DFT results

reaction cyclo[C(CH2CH3)CH2CH2CHCH]* → EtCpH* + H* on Al/Co-terminated CoAl(110), EtCpH: 1-ethylcyclopentadiene
functional: r2SCAN+rVV10//rev-vdW-DF2
remark: not checked against measurements; the slab's lower magnetic state isn't used
reaction energy (each species adsorbed separately): -0.88 eV

Fe-substituted m-phase ZrO2 (P21/c) with a Fe cation fraction of 12.5% and a compensating O-vacancy fraction of 3.12%, stress-free, one quasi-random Zr28Fe4O62 cell
functional: LDA
remark: not checked against measurements; the gap is narrow, which makes responses unsure
mean optical permittivity: 5.65

CH3CH2CH3* on Si-terminated NiSi2(111)
functional: r2SCAN+rVV10//rev-vdW-DF2
remark: the same calculation in rev-vdW-DF2 missed its lab check on binding energies
harmonic free energy of adsorption at 10 Pa (200 °C): 0.79 eV
harmonic free energy of adsorption at 10 Pa (300 °C): 1.00 eV
harmonic free energy of adsorption at 10 Pa (400 °C): 1.21 eV

Hf-doped rutile TiO2 (6 Hf replacing Ti in 8 formula units), one quasi-random cell, stress-free, space group Cm, the ideal rutile cell's axes a ≤ b
functional: PBEsol
remark: not checked against measurements
lattice constant a: 4.783 Å
lattice constant b: 4.783 Å
lattice constant c: 3.144 Å
volume per formula unit: 35.96 Å³
largest deviation of a cell angle from 90°: 0.4 degrees

substitutional chlorine impurity on a host site 4.6 Å below the stepped (211) face of iridium
functional: rev-vdW-DF2
remark: this method missed its lab check on pure metals
substitution energy (Cl taken from gaseous HCl minus ½ H2, Ir returned to solid Ir): 4.80 eV

bare ruthenium(0001), octylphosphonic acid adsorbed, 1.57 nm² cell
functional: r2SCAN+rVV10
remark: crowded by its periodic images
molecular adsorption energy (negative if bound): -2.33 eV

gas-phase dissociative electron attachment e⁻ + GaCl3(NHMe2) → GaCl2(NHMe2) + Cl⁻
functional: ωB97M-V//ωB97X-D3(BJ)
remark: not checked against measurements
thermochemical threshold energy at 0 K: 0.96 eV

adsorbate-free Pt(111), etch step ClF3(g) → ClF (on 1 Pt) + 2 F (each on 1 Pt) (ClF3 breaking its Cl-F bond), 1.07 nm² cell
functional: RPBE//r2SCAN+rVV10
remark: not checked against measurements; its electronic state is in doubt
reaction energy (from the separated reactants to the product): -1.96 eV

amorphous indium zinc oxide with an atomic In:Zn ratio of 1:2, O atom (bonded to 1 In and 3 Zn; 2.83 Å from the defect) at an O vacancy holding one H (charge +1; as H on metal; the missing O was bonded to 2 In and 2 Zn; nearest metals Zn at 2.0 Å, Zn at 2.1 Å, In at 2.1 Å, In at 2.4 Å and Zn at 3.4 Å)
functional: r²SCAN
remark: such values missed their lab check; a learned potential made the glass
quadrupole coupling C_Q of ¹⁷O: -4.19 MHz
field-gradient asymmetry η: 0.69

Hf(NMe2)4 adsorbed on Si0.5Ge0.5(100)-(2×1), with one Cl on each dimer atom, coverage 0.82 per nm², intact
functional: r2SCAN+rVV10
remark: one random arrangement of the alloy; at best metastable, as a reacted form is lower in r2SCAN+rVV10
net Bader charge on the adsorbate: 0.04 e
vacuum level shift on adsorption: -1.18 eV

amorphous indium zinc oxide with an atomic In:Zn ratio of 1:1, In atom (bonded to 6 O; 3.33 Å from the defect) at interstitial H (charge -1; as a hydroxyl; nearest metals Zn at 2.7 Å, In at 2.7 Å, In at 2.8 Å, Zn at 2.8 Å and In at 3.0 Å)
functional: r²SCAN
remark: not checked against measurements; a learned potential made the glass; it may ionize in a larger cell; metals trap two of the electrons, and in HSE06 such forms are almost never as stable as charge +1; includes a lasting rearrangement of the glass; without the cell's charged background, about 0.2 eV higher per unit of positive charge; with the core hole its sign may differ
initial-state In 1s binding-energy shift (relative to its element's mean in the defect-free film): -0.08 eV
initial-state In 1s binding-energy shift (relative to the same atom without the defect): 0.13 eV

amorphous phase of In-Ga-Zn-O with 2:2:1 cation stoichiometry, O atom (bonded to 2 In and 2 Zn at 1.92 to 2.13 Å), defect-free, quenched sample 1
functional: r2SCAN with semicore states
remark: such values missed their lab check; a learned potential made the glass
quadrupole coupling C_Q of ¹⁷O: 1.52 MHz

β-trisilicon tetranitride in P63/m, Si-site Sn, charge -2, Sn relaxed off the site, like an interstitial beside a vacancy
functional: r²SCAN
distance from Sn to N (the nearest N among the neighbors of Sn and of its starting site): 2.12 Å
stretching force constant between Sn and N (the nearest N among the neighbors of Sn and of its starting site): 9.0 eV/Å²
distance from Sn to N (the 2nd to 3rd nearest N among the neighbors of Sn and of its starting site): 2.17 Å
stretching force constant between Sn and N (the 2nd to 3rd nearest N among the neighbors of Sn and of its starting site): 6.8 eV/Å²
distance from Sn to N (the 4th nearest N among the neighbors of Sn and of its starting site): 3.59 Å
stretching force constant between Sn and N (the 4th nearest N among the neighbors of Sn and of its starting site): -0.7 eV/Å²

gas-phase reaction Ru(chd)(CO)2 + Si(OH)(NH2)3 → RuH(OSi(NH2)3)(chd)(CO)2, second reactant: a molecular model of a silanol on nitride; surface modeled: silicon nitride; chd: 1,3-cyclohexadiene
functional: ωB97X-D3(BJ)
activation entropy at 298 K and 1 bar (from separated reactants, singlet path): -193.9 J/(mol K)
zero-point contribution to the activation enthalpy (from separated reactants, singlet path): -7.8 kJ/mol

the reaction Mo(C6H6)* → Mo* + C6H6* on Mo(111)
functional: r2SCAN+rVV10//rev-vdW-DF2
remark: the same calculation in rev-vdW-DF2 missed its lab check; the saddle has no imaginary mode on a rigid slab; an earlier saddle may be higher
activation barrier from the adsorbed reactant: 0.95 eV

MgF2-loss channel giving MgF2⁻ in gas-phase DEA to (MgF2)2
functional: B2GP-PLYP-D3(BJ)//ωB97X-D3(BJ)
remark: not checked against measurements
thermochemical threshold energy at 0 K: 1.89 eV